First-principles data

When Zr2FeNiSb2 in No. 160 is calculated with r²SCAN shifted to the HSE06 gap, the calculated absorption onset energy minus bandgap is 0.32 eV, the energy at which direct absorption first reaches 10 per micrometre is 2.03 eV, the absorption coefficient at 589 nm from direct transitions is 23 per μm and the ideal solar conversion efficiency of a 0.5 micron thick PV cell without phonon-assisted absorption is 22.9 %.
When NaAg2Bi3S6 in No. 12 is calculated with r²SCAN shifted to the HSE06 gap, the calculated absorption onset energy minus bandgap is 0.70 eV, the energy at which direct absorption first reaches 10 per micrometre is 2.41 eV, the absorption coefficient at 589 nm from direct transitions is 1.9 per μm and the ideal solar conversion efficiency of a 0.5 micron thick PV cell without phonon-assisted absorption is 12.7 %.
When HfP2S8 in P-4n2 is calculated with r²SCAN+rVV10 shifted to the HSE06 gap, the calculated absorption onset energy minus bandgap is 0.45 eV, the energy at which direct absorption first reaches 10 per micrometre is 3.63 eV, the absorption coefficient at 589 nm from direct transitions is 0.00 per μm and the ideal solar conversion efficiency of a 0.5 micron thick PV cell without phonon-assisted absorption is 4.3 %.
When GdAg2InO4 in No. 164 is calculated with r²SCAN shifted to the HSE06 gap, the calculated absorption onset energy minus bandgap is 1.25 eV, the energy at which direct absorption first reaches 10 per micrometre is 4.56 eV, the absorption coefficient at 589 nm from direct transitions is 0.0084 per μm and the ideal solar conversion efficiency of a 0.5 micron thick PV cell without phonon-assisted absorption is 2.5 %.
When Li2Ca2BiSb in No. 187 is calculated with r²SCAN+rVV10 shifted to the HSE06 gap, the calculated absorption onset energy minus bandgap is 0.80 eV, the energy at which direct absorption first reaches 10 per micrometre is 2.38 eV, the absorption coefficient at 589 nm from direct transitions is 4.1 per μm and the ideal solar conversion efficiency of a 0.5 micron thick PV cell without phonon-assisted absorption is 11.3 %.
We ran r²SCAN+rVV10 shifted to the HSE06 gap on HgInZrI6 in No. 149 and found that its calculated absorption onset energy minus bandgap is 0.09 eV, its energy at which direct absorption first reaches 10 per micrometre is 1.12 eV, its absorption coefficient at 589 nm from direct transitions is 5.3 per μm and its ideal solar conversion efficiency of a 0.5 micron thick PV cell without phonon-assisted absorption is 9.4 %.
When CdTh2N2Se2 in No. 137 is calculated with r²SCAN shifted to the HSE06 gap, the calculated absorption onset energy minus bandgap is 0.06 eV, the energy at which direct absorption first reaches 10 per micrometre is 3.37 eV, the absorption coefficient at 589 nm from direct transitions is 0.00 per μm and the ideal solar conversion efficiency of a 0.5 micron thick PV cell without phonon-assisted absorption is 12.2 %.
When YTa3N6 in P21/m is calculated with r²SCAN shifted to the HSE06 gap, the calculated absorption onset energy minus bandgap is 0.26 eV, the energy at which direct absorption first reaches 10 per micrometre is 2.34 eV, the absorption coefficient at 589 nm from direct transitions is 6.8 per μm and the ideal solar conversion efficiency of a 0.5 micron thick PV cell without phonon-assisted absorption is 26.6 %.